DFT results

Q: What does rev-vdW-DF2 give for Ir(CH3C(O)CC(CH3)O)(acac)2 adsorbed on Ir(211) (acac: acetylacetonate)?
A: The nearest-neighbor distance from adsorbate Ir to surface Ir is 2.53 Å, the shortest adsorbate-to-substrate C–Ir bond distance is 2.14 Å, the shortest adsorbate-to-substrate O–Ir bond distance is 2.03 Å, the longest C–C bond in the adsorbed species is 1.51 Å, the r$_{max}$(Ir–O), adsorbate-internal bonds is 2.06 Å and the r$_{max}$(C–O), adsorbate-internal bonds is 1.33 Å.